Computed values

We ran LAK on r²SCAN geometries on an O atom (bonded to 3 In and 1 Ga; 2.87 Å from the defect) at an O vacancy (charge +2; the missing O was bonded to 4 In; nearest metals In at 2.4 Å, Ga at 2.4 Å, In at 2.6 Å, In at 2.7 Å and In at 2.7 Å) in a-InGaZnO (In:Ga:Zn = 3:1:1) (remark: such values missed their lab check; a learned potential made the glass; the structure isn't a minimum in HSE06) and found that its ¹⁷O NMR quadrupolar coupling parameter C_Q is -1.74 MHz. We ran HSE06 on r²SCAN geometries on an O atom (bonded to 4 In at 2.16 to 2.32 Å) in a-InGaZnO (In:Ga:Zn = 10:1:1) (defect-free, quenched sample 2) (remark: such values missed their lab check; a learned potential made the glass) and found that its ¹⁷O NMR quadrupolar coupling parameter C_Q is 2.78 MHz. When an O atom (bonded to 3 In; 2.77 Å from the defect) at an O vacancy holding one H (charge +1; as H on metal; the missing O was bonded to 3 In and 1 Zn; nearest metals In at 2.0 Å, Zn at 2.5 Å, In at 2.6 Å, In at 2.8 Å and In at 3.0 Å) in amorphous In-Zn-O with In:Zn = 5:1 is calculated with r2SCAN meta-GGA (remark: such values missed their lab check; a learned potential made the glass), the ¹⁷O NMR quadrupolar coupling parameter C_Q is 5.49 MHz and the EFG asymmetry parameter η is 0.53. We ran r2SCAN meta-GGA on an O atom (bonded to 2 In, 1 Ga and 1 Zn; 3.57 Å from the defect) at interstitial H (charge +1; as a hydroxyl; nearest metals Ga at 2.4 Å, In at 2.6 Å, In at 2.7 Å, In at 2.8 Å and In at 3.1 Å) in a-InGaZnO (In:Ga:Zn = 2:1:3) (remark: such values missed their lab check; a learned potential made the glass) and found that its ¹⁷O NMR quadrupolar coupling parameter C_Q is -3.39 MHz and its EFG asymmetry parameter η is 0.69. We ran r²SCAN with semicore states on an O atom (bonded to 3 In and 1 Ga at 1.92 to 2.37 Å) in a-InGaZnO (In:Ga:Zn = 2:2:1) (defect-free, quenched sample 4) (remark: such values missed their lab check; a learned potential made the glass) and found that its ¹⁷O NMR quadrupolar coupling parameter C_Q is 2.75 MHz. When an O atom (bonded to 2 In and 1 Ga; to 3 In and 1 Ga without the defect; 3.40 Å from the defect) at an O vacancy (charge 0; the missing O was bonded to 3 In and 1 Zn; nearest metals In at 1.8 Å, Zn at 1.8 Å, In at 2.2 Å, In at 2.9 Å and Zn at 3.7 Å) in a-InGaZnO (In:Ga:Zn = 1:1:2) is calculated with r2SCAN meta-GGA (remark: such values missed their lab check; a learned potential made the glass), the ¹⁷O NMR quadrupolar coupling parameter C_Q is 2.20 MHz and the EFG asymmetry parameter η is 0.29. When an O atom (bonded to 3 Ga; 3.67 Å from the defect) at an O vacancy holding one H (charge -1; as H on metal; the missing O was bonded to 3 Ga; nearest metals Ga at 1.8 Å, Ga at 1.9 Å, Ga at 2.2 Å, Ga at 3.3 Å and Ga at 3.9 Å) in amorphous In-Ga-O with In:Ga = 1:5 is calculated with HSE06 on r²SCAN geometries (remark: such values missed their lab check; a learned potential made the glass; metals trap two of the electrons, and in HSE06 such forms are almost never as stable as charge +1), the ¹⁷O NMR quadrupolar coupling parameter C_Q is 5.10 MHz. We ran LAK on r²SCAN geometries on an O atom (bonded to 4 In; 2.67 Å from the defect) at interstitial H (charge -1; as H on metal; nearest metals In at 1.9 Å, In at 2.0 Å, Ga at 2.8 Å, Ga at 3.2 Å and In at 3.4 Å) in amorphous In-Ga-O with In:Ga = 3:1 (remark: such values missed their lab check; a learned potential made the glass; usually not the lowest form at this charge) and found that its ¹⁷O NMR quadrupolar coupling parameter C_Q is 2.26 MHz.